First-principles data

- Cu3BiS4 [#31]: r2SCAN meta-GGA vibrational free energy at 50 K 31 meV/atom, vibrational free energy at 100 K 26 meV/atom, vibrational free energy at 200 K 5 meV/atom, vibrational free energy at 298 K -26 meV/atom, vibrational free energy at 600 K -166 meV/atom, vibrational free energy at 1000 K -410 meV/atom
- MnRbP [#129]: r2SCAN+rVV10 vibrational free energy at 50 K 30 meV/atom, vibrational free energy at 100 K 26 meV/atom, vibrational free energy at 200 K 5 meV/atom, vibrational free energy at 298 K -26 meV/atom, vibrational free energy at 600 K -164 meV/atom, vibrational free energy at 1000 K -407 meV/atom